{"compound": "tungsten molybdenum vanadium telluride WMo2VTe8", "space_group": "P1, no. 1", "system": "neutral Te-on-Mo antisite defect (site 1 of 2), 24-atom supercell, referenced to the pure elements", "method": "PET-OMat-S (machine-learned potential)", "remark": "doubtful: it includes the strain energy of another functional's geometry", "energy of formation [eV]": 3.18}
{"compound": "plutonium(III) oxysulfide", "space_group": "P-3m1, no. 164", "system": "P replacing S, on 1 of 6 sublattice sites", "method": "PET-OMat-S (machine-learned potential)", "substitution energy E_sub [eV]": 1.28}
{"compound": "WOBr2I2", "space_group": "C2/m, no. 12", "system": "S replacing Br, 16.7% S substitution", "method": "r2SCAN+rVV10", "DOS near EF (about ±0.4 eV) [states/eV per atom]": 0.411}
{"compound": "rhodium bismuth selenide RhBiSe", "space_group": "P213, no. 198", "system": "(001) surface, slab thickness = 6.3 Å", "method": "r²SCAN", "vacuum work function [eV]": 4.38}
{"compound": "Hg3Zn3S4Se2", "space_group": "Pmm2, no. 25", "system": "neutral S-on-Se antisite defect (next to 4 Hg), 24 atoms/cell", "method": "r²SCAN", "average nearest-neighbor outward relaxation at the defect site [Å]": -0.084, "largest displacement magnitude among host-lattice atoms [Å]": 0.095}
{"compound": "MnPt4PdAs", "space_group": "P4/mmm", "system": "neutral Pd vacancy, 28-atom cell, from the pure elements", "method": "r2SCAN+rVV10", "energy of formation [eV]": 1.68}
{"compound": "LaGa4Al", "space_group": "Cmcm", "system": "(110) surface, 12.9 Å film", "method": "SG4", "remark": "doubtful: it includes the strain energy of another functional's geometry", "surface energy σ [J/m²]": 0.88}
{"compound": "GaAl4PAs4", "space_group": "Imm2, no. 44", "system": "(010) surface, slab thickness = 10.0 Å", "method": "HSEsol", "remark": "doubtful: it includes the strain energy of another functional's geometry", "surface energy σ [J/m²]": 0.91}
{"compound": "tin dioxide", "space_group": "I41/amd, no. 141", "measured": "SnO2 (rutile, P42/mnm): band gap 3.7 eV (0 K)", "method": "revPBE0", "theoretical band gap [eV]": 4.30}
{"compound": "lead cadmium tin telluride PbCdSn3Te5", "space_group": "Cm, no. 8", "method": "PET-OMat-S (machine-learned potential)", "ΔEf [eV/atom]": -0.32}
{"compound": "HfZrSbAs", "space_group": "P-6m2, no. 187", "system": "neutral As-site vacancy, 32-atom supercell, referenced to the pure elements", "method": "r²SCAN", "energy of formation [eV]": 4.66}
{"compound": "cesium mercury indium selenide CsHg2InSe4", "space_group": "I222, no. 23", "method": "r2SCAN+D3(BJ)-ATM+SOC", "theoretical direct band gap [eV]": 1.880}